Compound	Symmetry	Case	Theory	Calculated bandgap [eV]
Cd$_3$Hg$_2$Se$_5$	I-4m2	uniaxially strained by +1% along [100]	HSE06	0.7
Cu$_2$Y$_2$Zn	Immm	-	HSE03	0.0
Ag$_2$In	Cmcm	ε$_{biax}$ = +1.5% in the (001) plane	HISS	0.0
Hg$_4$SeTe$_3$	Pm	keeping the Cd$_4$SeTe$_3$ lattice	HSE06	0.0